Simulation summary

## a-In-Zn-O (cation ratio In:Zn = 1:1), O atom (bonded to 3 In and 1 Zn; 3.20 Å from the defect) at interstitial H (charge -1; as a hydroxyl; nearest metals In at 2.6 Å, In at 2.7 Å, In at 3.2 Å, In at 3.2 Å and In at 3.4 Å)
r2SCAN results
remark: not checked against measurements; a learned potential made the glass; it may ionize in a larger cell; metals trap two of the electrons, and in HSE06 such forms are almost never as stable as charge +1; without the cell's charged background, about 0.2 eV higher per unit of positive charge; with the core hole its sign may differ
initial-state O 1s core-level binding energy shift relative to the O average in the defect-free film: 0.05 eV
O 1s binding energy shift in the initial-state approximation, relative to the same atom without the defect: -0.35 eV

## Re diffusion in bulk bcc W
RPBE results
remark: the same calculation in r2SCAN missed its lab check
migration energy of the substitutional rhenium–tungsten vacancy complex: 1.70 eV

## ZnO, Al–Mg defect pair (Al(Zn)–Mg(Zn)), charge +1, Cs symmetry, local vibrational mode: the 5th highest of 9, in a phonon gap
r2SCAN results
fractional contribution of the defect's magnesium atom to the kinetic energy of the mode: 0.21
fraction of the mode's kinetic energy on an O atom 1.79 Å from the defect's Al (largest fraction among 4 such atoms): 0.18
fractional contribution of the defect's aluminum atom to the kinetic energy of the mode: 0.13
mode kinetic energy fraction on O at 1.79 Å from the defect Al atom (2nd highest value among 4 such neighbors): 0.08
fraction of the mode's kinetic energy on an O atom 1.79 Å from the defect's Al (3rd largest fraction among 4 such atoms): 0.07
fraction of the mode's kinetic energy on one O atom 1.79 Å from the defect Al (4th largest among 4 such O atoms): 0.07

## isolated Mn adatom on Cu(100) under 1.5% biaxial compressive strain
r2SCAN+rVV10 results
remark: this method missed its lab check on metal adatoms
E_b of the adatom relative to the free atom (negative = bound): -2.831 eV

## amorphous Si3N4 with 4.3 NH2 and 4.3 NH per nm², etch step (*N)2(*NH)Si(OH) + H2O(g) → (*N)(*NH)Si(OH)2 + *NH (H2O breaking the Si-N back bond (to *N)), at the Si that starts bonded to O at 1.64, N at 1.71, N at 1.79 and N at 1.86 Å, whose 1.86 Å bond breaks, 1.16 nm² cell
rev-vdW-DF2//r2SCAN+rVV10 results
remark: not checked against measurements; its edge-sharing tetrahedra may be unusually reactive; one patch of a glass that a learned potential made; one site of one small amorphous model; the surface is metastable, as it has a lower form
reaction energy from separated reactants to product: -1.63 eV

## AlN, Ga–vacancy defect pair (Ga(Al)–V(Al)), net charge -1, spin quantum number 1, approx. C1 local symmetry
HSE06 results
total spin population on the Al atoms: 0.01 electrons
total spin population on the Ga atoms: 0.00 electrons
total spin population on the N atoms: 1.99 electrons

## reaction Rh(hfac)(CO)2(g) + 1/2 CH3OH(g) → Rh(s) + 1/2 Hhfac(g) + CF3CHO(g) + 1/4 C2H4(g) + 5/2 CO(g), Hhfac: hexafluoroacetylacetone (enol), hfac: hexafluoroacetylacetonate
ωB97M-V with measured sublimation enthalpies results
remark: this method missed its lab check
change in enthalpy on reaction, ΔH, at 298 K: 1.03 eV

## O on B's site beside O on N's site in free-standing monolayer h-BN
r2SCAN+rVV10 results
remark: the same atoms are lower as another defect; such values missed their lab check
charge-state transition level (+/0) referenced to the VBM: -0.41 eV
vacuum-aligned ε(+1/0): -6.45 eV
charge-state transition level (0/-) referenced to the VBM: 4.10 eV
vacuum-aligned ε(0/-1): -1.94 eV

## short-circuited metal-insulator-metal stack (metal: Mo(110), insulator: wurtzite Al0.67Sc0.33N(0001)), 8 cation planes thick, ordered alloy with zigzag chains of the rarer cation, bcc Mo strained to fit the film, abrupt single-domain model, polarized from bottom to top, with one N vacancy in the layer of cation plane 4 from the bottom, one per 83 Å², neutral cell
r2SCAN+rVV10 results
remark: not checked against measurements
shortest vacancy–Sc distance after geometry optimization: 2.08 Å
shortest vacancy–Al distance after geometry optimization: 1.93 Å

## alpha-Al2O3, La–Si defect pair (La(Al)–Si(Al)), charge 0, spin 1/2, about C1 symmetry, nucleus: O with 1 Si at 1.69 Å and 3 Al at 1.89 to 2.10 Å, 1.69 Å from the atom with the most spin
DD-PBE0 on HSE06 geometries results
remark: this charge is never the stable one
¹⁷O Fermi contact term: -49.9 MHz
anisotropic ¹⁷O hyperfine coupling constant b (A∥ = a + 2b): -5.34 MHz
atomic spin population (Voronoi partitioning): 0.032 electrons

## InP, B–H defect pair (B(In)–H(i)), charge +1, C3v symmetry, local vibrational mode: the 2nd highest of 10, 2-fold degenerate
r2SCAN results
harmonic frequency: 636 cm^-1
harmonic vibrational frequency (64-site supercell, single k-point): 642 cm^-1
harmonic LVM frequency for ¹⁰B instead of ¹¹B at the defect B site: 662 cm^-1

## metathesis reaction SnCl2 + Al(C2H5)3 → Sn(C2H5)Cl + Al(C2H5)2Cl in the gas phase
PBE0-D3(BJ)//ωB97X-D3(BJ) results
remark: not checked against measurements
ΔH_rxn at 298 K: -19.8 kJ mol⁻¹

## oxidation of the Ge–Si bond in GeH2(OH)-SiH3 (a cluster model of SiGe) by aqueous H2O2 in the presence of F⁻, 3 more H2O in the explicit shell, preassociated etchant at 1 mol/L, alternative to the lowest route, oxidation via several elementary steps
ωB97M-V/C-PCM//B3LYP-D4 results
remark: this method missed its lab check; rough, as a constrained structure stands in for a saddle; ωB97M-V's barriers for Ge and SiGe are far above those from measured etch rates
largest free energy barrier at 25 °C measured from the reactants or any preceding minimum: 79.7 kJ mol⁻¹

## amorphous form of InGaZnO4, O atom (bonded to 1 In, 1 Ga and 2 Zn; to 1 Ga and 3 Zn without the defect; 2.51 Å from the defect) at interstitial H (charge -1; as H on metal; nearest metals Ga at 1.7 Å, Zn at 1.7 Å, Zn at 2.7 Å, Ga at 3.3 Å and Ga at 3.3 Å)
LAK on r2SCAN geometries results
remark: such values missed their lab check; a learned potential made the glass; usually not the lowest form at this charge; includes a lasting rearrangement of the glass
C_Q(¹⁷O): -1.79 MHz

## a-In–Ga–Zn–O with cation ratio In:Ga:Zn = 2:3:1, O atom (bonded to 2 In and 1 Ga; 3.50 Å from the defect) at an O vacancy (charge 0; the missing O was bonded to 2 In and 2 Ga; nearest metals In at 1.9 Å, Ga at 1.9 Å, Ga at 2.4 Å, In at 2.4 Å and In at 3.6 Å)
LAK on r2SCAN geometries results
remark: such values missed their lab check; a learned potential made the glass
C_Q(¹⁷O): 4.42 MHz

## threefold-coordinated N with a dangling bond (bonded to two Si and one Al) near Si3N4/Al0.25Ga0.75N interfaces on polar Al0.25Ga0.75N faces, 1.2 Å into the amorphous Si3N4 from interface 1, the metal face, (0001), of Al0.25Ga0.75N against Si3N4, total charge 0, reaction: N-H → bare N + H on a nearby anion
r2SCAN results
remark: one path at one site in one model; not checked against measurements
energy barrier from the initial state to the transition state: 0.70 eV
reverse reaction barrier: 0.76 eV
reaction energy: -0.05 eV

## polar orthorhombic (Pca21) ZrO2 with Ca on 6.25% of the cation sites and compensating vacancies on 3.12% of the O sites, (001) film at 0% biaxial strain, one quasi-random Zr30Ca2O62 cell
r2SCAN+rVV10 results
remark: not checked against measurements; the polar phase is strongly distorted
calculated VBM–CBM gap (counting any defect levels): 4.22 eV

## 3R-MoS2 (R3m), Be on Mo's site
HSE06 results
remark: this charge state isn't settled
nearest-neighbour distance d_NN of Be (neighbour: S), charge -3: 2.04 Å
off-center distance of the Be dopant, charge state -3: 0.72 Å

## a-In–Ga–Zn–O with cation ratio In:Ga:Zn = 1:3:2, O atom (bonded to 1 Ga and 2 Zn; 3.16 Å from the defect) at an O vacancy (charge 0; the missing O was bonded to 1 In, 1 Ga and 2 Zn; nearest metals In at 1.5 Å, Zn at 1.8 Å, Ga at 2.0 Å, Zn at 2.5 Å and Ga at 3.6 Å)
HSE06 on r2SCAN geometries results
remark: such values missed their lab check; a learned potential made the glass
C_Q(¹⁷O): 4.06 MHz

## bare anatase-phase TiO2 (101) substrate, F atom (bonded to Cl, and to Ti of the surface; one of 2 alike) of intact adsorbed ClF3, adsorbed at a surface density of 0.86 × 10¹⁴ per cm²
r2SCAN on r2SCAN+rVV10 geometries results
remark: at best metastable, as a reacted form is lower; less sure, as electrons probably drifted into a level that the hole pulls down
atoms-in-molecules (AIM) charge on F with the core vacancy present and its charge counted: 0.04 e
gain in QTAIM electron population of the adsorbate due to the core hole (exaggerates the charge transfer): 0.27

## SiCl2N(CH3)2* → SiClN(CH3)2* + Cl* on the Sc/Si-terminated ScSi(010) surface (lattice constants c < a < b)
rev-vdW-DF2 results
remark: not checked against measurements
reaction energy E_rxn, non-interacting separate adsorbates: -0.50 eV

## pristine cobalt (0001) substrate, surface Co atom (bonded to 9 Co, and to Cl of the adsorbate; 0.1 Å above the adsorbate-free surface's top heavy atom; one of 2 alike) beside the adsorbed product of the step BCl3 → BCl2* + Cl*, adsorbed at a surface density of 1.19 × 10¹⁴ per cm²
r2SCAN ΔSCF on r2SCAN+rVV10 geometries results
remark: its lab check passed, but had no case like this; the product may have lower forms; about the mean of a spin-split line
ΔBE(Co 2p3/2) vs. the substrate peak: -0.12 eV
Co 2p3/2 XPS shift due to initial-state effects, measured from the substrate's own peak: -0.15 eV
final-state component of the Co 2p3/2 CLS (referenced to the substrate line): 0.03 eV

## metathesis reaction SiH2ICH2CH3 + Zn(C2H5)2 → SiH2(CH2CH3)2 + Zn(C2H5)I in the gas phase
ωB97M-V//ωB97X-D3(BJ) results
ratio of the Eckart tunneling-corrected to the uncorrected rate constant for the highest TS at 100 °C: 1
ratio of the Eckart tunneling-corrected to the uncorrected rate constant for the highest TS at 200 °C: 1
ratio of the Eckart tunneling-corrected to the uncorrected rate constant for the highest TS at 300 °C: 1
ratio of the Eckart tunneling-corrected to the uncorrected rate constant for the highest TS at 400 °C: 1

## HfSSe (Se-Hf-S from the top) on ZrS2 halfway between AbC AcB and AbC BaC stacking, stacking notation starts at the bottom, capitals mark anions, common in-plane lattice imposed on the layers
optB86b-vdW results
remark: not checked against measurements; sensitive to the choice of valence shells
energy difference relative to the AbC AcB stacking configuration: 12.46 meV per unit cell
distance from the top atomic plane of the lower layer to the bottom atomic plane of the upper layer: 3.094 Å